First-principles data

| Compound | Space group | Method | Formation energy per atom [eV atom⁻¹] | observed |
|---|---|---|---|---|
| AgGa5Se4S4 | P-42m | r²SCAN | -0.69 | - |
| wurtzite InSb | - | r²SCAN | -0.24 | InSb (cubic, F-43m): formation enthalpy -30.5 kJ/mol (298 K) |
| MnBe8Si7As12P4 | P1 | r²SCAN | -0.29 | - |
| NaLiNi₂I₂O₁₂ | P2 | r²SCAN+U+rVV10 | -0.83 | - |
| YGaI | P-3m1 | r²SCAN+rVV10 | -1.23 | - |
| La₃TeS₂ | P3̄m1 | PBEsol | -2.02 | - |
| Zr₂CuSb₃ | P2₁/m | r²SCAN+rVV10 | -0.54 | - |
| CdIn4P4Se | R3m | r²SCAN | -0.44 | - |
| Nb₃MoSe₈ | R3m | r²SCAN+rVV10 | -0.93 | - |
| RbPO₂NH | R3̄ | r²SCAN | -1.68 | - |
| Ti₂Nb₃Mo₄ | I4/mmm | r²SCAN | -0.07 | - |
| Y5Sn4 | Cmce | r²SCAN | -0.89 | - |
| Ga₃AlN₄ | Pm | r²SCAN | -0.88 | - |
| Ba7Ru4O15Br2 | R-3m | r²SCAN | -2.25 | - |
| Eu3Rh | Pnma | r²SCAN | -0.33 | - |
| Ta₂OsAl₃ | P6₃/mmc | r²SCAN | -0.47 | - |
| Y₄Te₅S | C2/m | r²SCAN+rVV10 | -1.69 | - |
| MgZn₁₅Ga₈O₁₆N₈ | P1 | B3LYP | -1.31 | - |
| Sc₂TeSe₂ | Immm | r²SCAN+rVV10 | -1.76 | - |
| MgFeCrO4 | P4122 | r²SCANh | -2.45 | - |
| Tb₃GeSe₂ | Immm | r²SCAN | -1.84 | - |
| Y₂Co₂Zn | Immm | r²SCAN | -0.18 | - |
| MgNbPt₂ | P4/mmm | r²SCAN | -0.81 | - |
| Bi₁₆Zr₇GeO₄₀ | Cm | r²SCANh | -2.02 | - |
| Fe₂Pd₆Cu | Fmmm | r²SCAN | -0.16 | - |
| Na₃Ca₂BiO₆ | Fddd | r²SCAN | -2.13 | - |
| BaAgInSn2 | I4mm | r²SCAN+rVV10 | -0.48 | - |
| Mg₆PdIn₃ | P4/mmm | r²SCAN | -0.23 | - |
| CuNbS2 | P63mc | r²SCAN | -0.98 | - |
| Ta₃SI₃Br₄ | P3m1 | rev-vdW-DF2 | -0.78 | - |
| Sc4ZrO | C2/c | r²SCAN | -1.05 | - |
| Ti₅TaC₅ | C2/m | r²SCAN | -0.94 | - |